Calculated properties

Q: What does BEEF-vdW give for SrB2S4 in Cccm?
A: The ΔH_f is -1.04 eV per atom.

Q: What does HSE give for intermetallic Fe2Co3Al in C2/m?
A: The average volume per atom is 12.1 Å^3/atom.

Q: What does GGA-PBEsol give for barium bismuth oxide (BaBi2O4) in Cmcm?
A: The average volume per atom is 17.1 Å^3/atom.

Task: estimate the r²SCAN result for BaCuPS4 in I-4.
Answer: compression modulus 35 GPa

Task: estimate the GGA-PBEsol result for Hg2Ge2PAs3 in C2.
Answer: ΔH_f 0.04 eV per atom

Task: estimate the MACE-MPA-0 (machine-learned potential) result for intermetallic Y2LuHf3Ir6 in Immm.
Answer: compression modulus 167 GPa

Q: What does r2SCAN+D3(BJ) give for zinc indium sulfide (Zn2In2S5) in R3m ((11-20) in-plane biaxial strain of -0.75%)?
A: The strain energy E_s is 0.848 meV/atom and the ⟨σ_∥⟩ (tension positive) is -0.792 GPa.

Task: estimate the HSE result for vanadium manganese gallium oxide (VMn2GaO6) in R3.
Answer: maximum site-projected spin moment 4.264 Bohr magnetons

Q: What does vdW-DF-C09 give for Ti4S5Te3 in Pm?
A: The DOS within ~0.4 eV of E_F is 0.410 states/eV per atom.

Q: What does SevenNet-l3i5 (machine-learned potential) give for AlSc4SeS2 in P2/m?
A: The lowest optical phonon frequency at Γ (imaginary shown as negative) is 91.82 cm⁻¹.

Q: What does rSCAN give for NaBrF6 in R-3m (remark: doubtful)?
A: The electron effective mass is 2.89 m0.

Q: What does GGA-PBEsol give for hafnium magnesium carbide (Hf2Mg2C) in R-3m?
A: The average volume per atom is 19.4 Å^3/atom.

Q: What does MACE-MPA-0 (machine-learned potential) give for intermetallic Pd7In in I4/mmm (5 GPa)?
A: The average volume per atom is 15.5 Å^3/atom.

Q: What does HISS give for intermetallic Y3FeMg5 in P-62m (remark: not the ground state)?
A: The calculated energy gap is 0.00 eV.

Q: What does DFT-LDA give for Sn5S2SeTe2 in I4mm?
A: The ΔH_f is -0.42 eV per atom.

Task: estimate the HSE result for AlIn4P3As2 in Imm2 (in the Ga4AlP3As2 lattice).
Answer: calculated energy gap 1.47 eV